First-principles data

Crystal & Space group & System & Functional & Remark & Surface energy γ [J m-2] & experiment \\
\hline
PbCl2-type SrF₂(001) surface & - & slab thickness = 7.4 Å & PET-MAD-S 1.6 (machine-learned potential) & - & 0.62 & SrF2 (fluorite, Fm-3m): surface energy = 0.42 J/m² (controlled cleavage) \\
L10 CuNi(110) surface & - & slab thickness = 15.7 Å & PBEsol & - & 2.29 & - \\
hexagonal NiFe(11-20) surface & P-6m2 & slab thickness = 7.4 Å & optB88-vdW & doubtful: it includes the strain energy of another functional's geometry & 2.69 & - \\
trigonal Ni₂In₃(0001) surface & P-3m1 & slab thickness = 15.8 Å & MACE-MPA-0 (machine-learned potential) & - & 0.89 & - \\
CuAl2-type Ta₂Ni(101) surface & I4/mcm & slab thickness = 9.6 Å & optB88-vdW & doubtful: it includes the strain energy of another functional's geometry & 3.01 & - \\
monoclinic W₃Ge₂Si₄(010) surface & C2/m & slab thickness = 4.6 Å & SCAN & doubtful: it includes the strain energy of another functional's geometry & 2.17 & - \\
trigonal ZrSiC₂(11-20) surface & P3m1 & slab thickness = 8.3 Å & PBEsol & - & 1.30 & - \\
monoclinic Sc₂InN₃(100) surface & C2/m & slab thickness = 9.5 Å & PBE & doubtful: it includes the strain energy of another functional's geometry & 2.09 & - \\
AlVC2 & R3m & (11-20) surface, 8.1 Å film & LDA & doubtful: it includes the strain energy of another functional's geometry & 2.32 & - \\
cubic PdSe₂(010) surface & Pa-3 & slab thickness = 6.4 Å & PBEsol & - & 0.32 & - \\
orthorhombic NbW₂(100) surface & Fmmm & slab thickness = 4.8 Å & PBEsol & doubtful: it includes the strain energy of another functional's geometry & 3.87 & - \\
hexagonal ordered Mg₀.₅Zn₀.₅Se(10-10) surface & P6₃mc & slab thickness = 7.2 Å & LDA & - & 0.57 & - \\
monoclinic TaW(010) surface & P2/m & slab thickness = 20.4 Å & EAM (force field) & - & 2.26 & - \\
monoclinic ordered Ge₀.₅Si₀.₅O₂(010) surface & P2₁/c & slab thickness = 8.6 Å & PBEsol & - & 1.16 & - \\
orthorhombic TiVSi₄(010) surface & Amm2 & slab thickness = 6.9 Å & PBE & - & 1.80 & - \\
CuAsN2 & I-42d & (110) surface, 6.4 Å film & SCAN & doubtful: it includes the strain energy of another functional's geometry & 0.89 & - \\
Nb(111) surface & - & slab thickness = 7.6 Å & r2SCAN & doubtful: it includes the strain energy of another functional's geometry & 2.53 & Nb (Im-3m): mean surface energy = 2.21 J/m² (at melting point, in vacuum, zero creep) \\
ferroelectric orthorhombic ZrO₂(010) surface & - & slab thickness = 10.2 Å & rigid-ion Morse (force field) & - & 2.84 & ZrO2 (phase not stated): mean surface energy = 0.6 J/m² \\
CdSnO3 & Pnma & (001) surface, 8.3 Å film & PET-MAD-S 1.6 (machine-learned potential) & - & 1.37 & - \\
tetragonal YVO₄(110) surface & I4₁/amd & slab thickness = 5.0 Å & PET-MAD-S 1.6 (machine-learned potential) & - & 0.89 & - \\
orthorhombic InAl₄As₄Sb(010) surface & Imm2 & slab thickness = 6.2 Å & PBE & doubtful: it includes the strain energy of another functional's geometry & 0.67 & - \\
monoclinic ZnGeN₂(010) surface & P2₁/c & slab thickness = 15.9 Å & PBEsol & - & 1.41 & - \\
tetragonal Al₂GaAs₃(100) surface & I-4m2 & slab thickness = 4.0 Å & PET-MAD-S 1.6 (machine-learned potential) & - & 0.64 & - \\
fcc Ca(110) surface & Fm-3m & slab thickness = 7.8 Å & PBEsol & doubtful: it includes the strain energy of another functional's geometry & 0.57 & - \\